{"formula": "Al3InN3P", "sg": "Pm, #6", "case": "-1.5% (001) biaxial strain", "xc": "r²SCAN", "atomic volume [Å^3/atom]": 13.4}